Simulation summary

HfZr3Pt4Pd8 in I4/mmm was studied in DFT (r2SCAN), where its calculated band gap equals 0.0 eV.

A15 Nb3Al ([001] axis strained uniaxially by -1%) was studied in DFT (r2SCAN), where its volume equals 17 Å³/atom.

Within DFT-PBEsol, Y3CoTe in P21/m (+1.5% shear strain between [010] and [100]) is found to have a density of states within about 0.2 eV of the Fermi level of 0.816 states/eV per atom, an energy relative to the unstrained cell of 0.720 meV/atom and a shear stress of 0.618 GPa.

La3CuZrS7 in P63 (+2.4% biaxial strain in the (10-10) plane) was studied in r2SCAN+SOC, where its mean electron effective mass equals 1.12 m_e.

UPd2Al3 in P6/mmm was studied in MS0 (remark: not the ground state; doubtful: it includes the strain energy of another functional's geometry), where its formation energy equals -0.6 eV/atom.

Fe5PbAl4 in P4/mmm was studied in SevenNet-l3i5 (machine-learned potential), where its formation energy equals -0.2 eV/atom.

MgLaNi2Ga2 in P-3m1 (+1.6% equibiaxial strain in (0001)) was studied in vdW-DF-C09, where its volume equals 18 Å³/atom.

H4CuO2Cl2 in Pmna was studied in r2SCAN+rVV10 (remark: doubtful), where its mean electron effective mass equals 2.48 m_e.

FeMoCo16 in C2/m was studied in DFT-PBEsol, where its density of states within about 0.4 eV of the Fermi level equals 1.246 states/eV per atom, its spin polarisation near the Fermi level equals -43.37 % and its largest spin moment on one atom equals 2.580 μB.

VMnFeMg in F-43m was studied in MACE-MPA-0 (machine-learned potential), where its longitudinal speed of sound in a polycrystal equals 5.556 km/s, its transverse speed of sound in a polycrystal equals 2.902 km/s and its elastic Debye temperature equals 409.8 K.

Sr2Au6Pb in Fm-3m was studied in DFT-PBEsol, where its calculated band gap equals 0.0 eV.

InGa3Al4N8 in P3m1 (P = 3 GPa) was studied in hybrid DFT (HSE06), where its mean electron effective mass equals 0.37 m_e.

Within DFT (r2SCAN), Zr7W6O30 in P3 (at the lattice parameters of Ti7W6O30) is found to have a mean distance to the nearest neighbour of 1.922 Å.

Measurements on K2PdO2 (Immm) find a density of 4.436 g/cm³ (X-ray density, X-ray diffraction). K2PdO2 in Cmc2_1 was studied in DFT (r2SCAN), where its density equals 4.342 g/cm³, its mean distance to the nearest neighbour equals 2.287 Å, its lattice constant a equals 3.137 Å, its lattice constant b equals 11.06 Å, its lattice constant c equals 9.550 Å and its mean distance from the O site to its 2 nearest neighbours equals 2.062 Å.

Within r2SCAN+D3(BJ), AgAuCl4 in C2/m is found to have a median energy of the optical transitions of 4.063 eV.

TiVPtS6 in Cm was studied in MS-B86bl, where its largest spin moment on one atom equals 1.182 μB.

CSe2 in P42/mnm was studied in DFT-PBEsol (remark: doubtful: it includes the strain energy of another functional's geometry), where its formation energy equals 0.8 eV/atom.

Within PET-OMAD-S (machine-learned potential), PdCuSn4 in P4/mmm is found to have a shear modulus (Hill average) of 16.03 GPa, a Young's modulus (Hill average) of 45.02 GPa, an elastic constant C11 of 97.91 GPa, an elastic constant C12 of 77.62 GPa, an elastic constant C13 of 60.28 GPa and an elastic constant C33 of 116.3 GPa.

Within DFT (LDA), CoPt3 in P4/nmm is found to have a formation energy of 0.0 eV/atom.

Within MS2, MgC2 in P42/mnm (-0.8% biaxial strain in the (001) plane) is found to have an onset of strong absorption (10 per μm) of 4.827 eV, a reflectance at 589 nm of 14.06 %, a refractive index at 589 nm of 2.200, an extinction coefficient at 589 nm of 0.000, a refractive index at 193 nm of 2.482 and an extinction coefficient at 193 nm of 2.044.

Nb3Ru4Ag in I4/mmm was studied in PET-OMat-S (machine-learned potential), where its elastic constant C44 equals 85.44 GPa, its Poisson's ratio (Hill average) equals 0.353, its longitudinal speed of sound in a polycrystal equals 5.420 km/s, its transverse speed of sound in a polycrystal equals 2.582 km/s and its elastic Debye temperature equals 343.3 K.

Hf2VSi2Ge in Cmmm was studied in DFT (r2SCAN), where its lattice constant a equals 3.752 Å, its lattice constant b equals 4.641 Å, its lattice constant c equals 11.18 Å, its density equals 9.159 g/cm³ and its mean distance to the nearest neighbour equals 2.598 Å.

ZrPtAl in P-62m (-3% uniaxial strain along [1-100], other dimensions held) was studied in DFT-PBEsol (remark: doubtful: the average over energy may be far from the value at the Fermi level itself, and can even change the other way), where its density of states within about 0.2 eV of the Fermi level equals 0.614 states/eV per atom.

ordered Mg0.625Zn0.375 in Cmmm was studied in DFT (LDA), where its density of states within about 0.2 eV of the Fermi level equals 0.337 states/eV per atom.